r2SCAN molecular dynamics gives one impact of a neutral 50 eV Ar atom on CH3-terminated Si(111) (θ = 0°, aim point 0.1 Å from the topmost Si atom, impact parameters 0.96 Å to H at 2.3 Å above the top and 0.99 Å to H at 2.3 Å above the top, T = 0 K, depth positive below the host's topmost atom and negative above) (remark: one trajectory, not a mean) a substrate kinetic energy Ek at 28 fs of 24.11 eV, a substrate kinetic energy Ek at 40.7 fs of 30.87 eV, a substrate kinetic energy Ek at 73.4 fs of 24.34 eV, a substrate kinetic energy Ek at 143.6 fs of 7.92 eV, a substrate kinetic energy Ek at 224.1 fs of 10.90 eV and a substrate kinetic energy Ek at 304.7 fs of 8.91 eV. r2SCAN molecular dynamics gives one impact of a neutral 25 eV Ar atom on aminated monoclinic HfO2(001) with 3.8 bridging NH2 and 3.8 bridging OH per nm² (normal incidence (θ = 0°), target point 0.1 Å from the highest Hf atom, passing 1.90 Å from H 1.2 Å above the top and 1.82 Å from N 0.4 Å above the top, slab held at 0 K, depth below the uppermost host atom (negative values above it)) (remark: one trajectory, not a mean) a substrate kinetic energy Ek at 122.2 fs of 5.01 eV.